Simulation summary

Compound & Case & Functional & Remark & Migration barrier into a neighboring Zr vacancy [eV] \\
\hline
Nb substituted at the Zr position in non-crystalline Zr41Si11N48 & site average & PBEsol on r²SCAN geometries & not checked against measurements; a learned potential made the glass; some hops don't start from their lowest state; the electronic state varies in some hops; sites were chosen for an easy hop of the host's atom & 2.19 \\
B substituted at the Zr position in non-crystalline Ru50Zr50 & site average & r²SCAN & not checked against measurements; a learned potential made the glass; only 1 site gave a value; sites were chosen for an easy hop of the host's atom & 0.42 \\